Calculated properties

crystal, space group, case, functional, theoretical energy band gap [eV]
Ni2AuCu, P4mm, "(110) surface, 7.7 Å film", HSEsol, 0.0
Cd2Zn3S4Se, Imm2, "(010) surface, 7.9 Å film", HSE, 2.5